TaTiN2 (space group Amm2, no. 38) | vdW-DF-cx (remark: doubtful: it includes the strain energy of another functional's geometry) | formation energy -1.71 eV per atom
B3AlN2P2 (space group P3m1) | MACE-MPA-0 (machine-learned potential) | formation energy -0.50 eV per atom